First-principles data

orthorhombic IrSiP (Pmn2_1)
functional: r²SCAN
bulk elastic modulus: 202 GPa

orthorhombic rubidium platinum arsenide (Rb2PtAs2) (Cmcm)
functional: r²SCAN
electronic part of the relative permittivity (εel): 7.40

monoclinic mercury beryllium bromide (HgBe3Br8) (Cc)
functional: r²SCAN
calculated band gap Eg: 3.1 eV

ZnGa2SnP4 (I-42m)
functional: r²SCAN
mass density: 4.34 g/cm³
formation energy ΔEcp relative to the most competing phases: 7 meV per atom
cohesive energy per atom: 3.39 eV atom⁻¹

orthorhombic intermetallic Ti3Mo (Immm), (102)-oriented surface
functional: r²SCAN
vacuum work function: 3.4 eV

monoclinic MgSi2O5 (P2/c)
functional: r²SCAN, of the electrons alone, at long wavelengths
optical anisotropy Δn: 0.020
optical index n: 1.490

tetragonal Ra2SiSb4 (I-42d), temperature: 300, bands: hse06, carriers: electrons, doping: 19
functional: phonons at Γ and the response to a field (r²SCAN)
total (electronic + ionic) dielectric constant passed to AMSET: 19.4
effective PO phonon energy ħω_PO: 10 meV

orthorhombic rubidium tin telluride (Rb2SnTe4) (Pnma)
functional: r²SCAN+rVV10
mass density: 4.86 g/cm³
formation energy ΔEcp relative to the most competing phases: 19 meV per atom
cohesive energy per atom: 2.88 eV atom⁻¹

Na2MgSi (P63/mmc)
functional: HSE06+D3
mean atomic volume: 22 Å3/atom

Zr2AlN (P63/mmc), spin-orbit: if heavy
functional: r²SCAN
ρel-ph (T = 300 K, lowest-resistivity direction): 22.50 micro-ohm cm
ratio of the resistivity along the least conductive direction to that along the most conductive: 1.34
ρph(77 K) from Ziman's formula (r2SCAN, with any SOC correction): 2.69 micro-ohm cm
phonon-limited TCR at 300 K (r2SCAN, including any SOC correction): 0.401 % per K
Drude momentum relaxation time of electrons at 300 K in r2SCAN, with any spin-orbit coupling correction included: 11.9 fs
Drude plasma frequency from r2SCAN, SOC-corrected where applicable: 4.08 eV

orthorhombic Rb4Ba3Bi(CO3)4SeF3 (Pmm2), (010)-oriented surface
functional: r²SCAN+rVV10
γ_surf: 0.3 J/m²

orthorhombic Si16BC14N (Pmm2), temperature: 300, grain: 20
functional: Boltzmann equation in r²SCAN
Tr(κL)/3 at 300 K from DFT (r2SCAN) and the Boltzmann transport equation: 266.11 W/m-K
minimum over directions of the lattice thermal conductivity κl at 300 K from r2SCAN Boltzmann transport: 255.69 W/m-K
max-to-min anisotropy ratio of the phonon thermal conductivity at 300 K from r²SCAN BTE calculations: 1.06
mean relative phonon linewidth at 300 K (BTE, r2SCAN): 0.16 %
mean phonon thermal conductivity κph at 300 K and 20 nm grain size calculated with the r2SCAN functional: 25.6 W/m-K